1. Al3 Ca1 Cu2 (space group P6/mmm, hexagonal): r²SCAN magnetic moment per atom 0.0 μB per atom